First-principles data

When Cd₂MgS₂Te (P3m1) is calculated with rSCAN, the hole effective mass (harmonic mean over directions) is 0.308 m_0.
When BaSrCdB2O6 (Cm) is calculated with SCAN (remark: doubtful), the hole effective mass (harmonic mean over directions) is 1.460 m_0.
We ran GGA-PBEsol on CuZnVO4 (Cmcm) (remark: doubtful) and found that its hole effective mass (harmonic mean over directions) is 3.474 m_0.
When SbGaO₂S (P4mm) is calculated with DFT-LDA, the hole effective mass (harmonic mean over directions) is 0.553 m_0, the GH is 33.83 GPa, the modulus of elasticity (Hill average) is 92.40 GPa, the C11 is 200.8 GPa and the C12 is 134.9 GPa.
When ScAgS2 (R-3m) is calculated with TASK, the hole effective mass (harmonic mean over directions) is 0.500 m_0.
When Ba₂CuAgO₈ (P1) is calculated with MS0 (remark: doubtful), the hole effective mass (harmonic mean over directions) is 2.710 m_0.
We ran GGA-PBEsol on ordered TiRhSb₀.₅As₀.₅ (P-4m2) and found that its hole effective mass (harmonic mean over directions) is 0.636 m_0, its GH is 60.31 GPa, its modulus of elasticity (Hill average) is 161.1 GPa, its C11 is 249.0 GPa and its C12 is 109.9 GPa.
When KIrS₂ (R3m) is calculated with TASK, the hole effective mass (harmonic mean over directions) is 0.985 m_0.
We ran r²SCAN on ScNbO4 (Pnc2) (remark: doubtful) and found that its hole effective mass (harmonic mean over directions) is 3.154 m_0.
We ran r²SCAN on Mg₃BiClI₂ (Pm) and found that its hole effective mass (harmonic mean over directions) is 0.357 m_0.
We ran r²SCAN on SnSi4Ge5 (Imm2) and found that its hole effective mass (harmonic mean over directions) is 0.147 m_0.
When MgAg2SiSSe3 (Cm) is calculated with GGA-PBEsol (remark: doubtful), the hole effective mass (harmonic mean over directions) is 0.728 m_0.
We ran r²SCAN on Nb₂FePtSn₂ (I-42d) and found that its hole effective mass (harmonic mean over directions) is 1.085 m_0.
When MgZn₂S₂Se (P3m1) is calculated with GGA-PBEsol, the hole effective mass (harmonic mean over directions) is 0.340 m_0, the GH is 24.37 GPa, the modulus of elasticity (Hill average) is 65.11 GPa, the C11 is 107.5 GPa and the C12 is 48.38 GPa.
We ran AM05 on ordered Cd₀.₈Zn₀.₂Se₀.₄Te₀.₆ (Imm2) and found that its hole effective mass (harmonic mean over directions) is 0.184 m_0.
We ran mTASK on Cs2Ag2ThS4 (C2/m) (remark: doubtful) and found that its hole effective mass (harmonic mean over directions) is 1.219 m_0.
We ran GGA-PBEsol on BaSrH₃I (C2/m) and found that its hole effective mass (harmonic mean over directions) is 0.314 m_0, its GH is 19.69 GPa, its modulus of elasticity (Hill average) is 49.38 GPa, its VRH Poisson's ratio is 0.254 and its speed of sound (longitudinal, polycrystalline) is 3.543 km/s.
We ran HSE06+D3(BJ) on Lu₃ScC₂F₄ (Cm) (remark: doubtful) and found that its hole effective mass (harmonic mean over directions) is 0.873 m_0.
When ordered Sn₀.₅Si₀.₅SSe (C2) is calculated with SCAN+rVV10, the hole effective mass (harmonic mean over directions) is 0.668 m_0.
We ran MVS on LiGaS₂ (I-42d) and found that its hole effective mass (harmonic mean over directions) is 0.665 m_0.
We ran vdW-DF2 on BiSbO₄ (I4₁/a) and found that its hole effective mass (harmonic mean over directions) is 1.668 m_0.
When AlGa5N6 (R3) is calculated with GGA-PBEsol, the hole effective mass (harmonic mean over directions) is 0.470 m_0, the GH is 109.7 GPa, the modulus of elasticity (Hill average) is 276.3 GPa, the C11 is 350.8 GPa and the C12 is 129.1 GPa.
When Cs2Na2HgSb2 (R-3m) is calculated with BLYP+D3(BJ) (remark: doubtful), the hole effective mass (harmonic mean over directions) is 0.853 m_0.
We ran mTASK on Cd2MgCaSe4 (P2/m) and found that its hole effective mass (harmonic mean over directions) is 0.521 m_0.